DFT results

Calculations on the (001) surface plane of monoclinic Nb₂Co₇ in C2/m (film 5.8 angstroms in thickness) with HSE06 yield a density of states within about 0.2 eV of the Fermi level of 0.513 states/eV per atom, a spin polarisation near the Fermi level of 11.59 % and a largest spin moment on one atom of 2.132 μB.
With r2SCAN, we obtain for the (100) surface plane of tetragonal Ag₂In₃ in P4/mbm (film 3.7 angstroms in thickness) (remark: doubtful) a density of states within about 0.2 eV of the Fermi level of 0.420 states/eV per atom.
Calculations on the (100) surface plane of tetragonal Ba₂Ag₃Se₂S₂ in I4/mmm (film 7.1 angstroms in thickness) with PBEsol (remark: doubtful) yield a density of states within about 0.2 eV of the Fermi level of 0.281 states/eV per atom.
With r2SCAN, we obtain for tetragonal Ir₃Pt in I4/mmm a density of states within about 0.2 eV of the Fermi level of 1.020 states/eV per atom and a mean Fermi velocity of 5.009 10⁵ m/s.